Calculated properties

## Hf<sub>2</sub>TiVO<sub>8</sub> [Cm]
DFT-r2SCAN results
magnetization M: 0.1 μB per atom

## ordered Si<sub>0.5</sub>Ge<sub>0.5</sub> [Cm], +0.8% biaxial strain in the (001) plane
DFT-PBE results
volume: 22 A^3/atom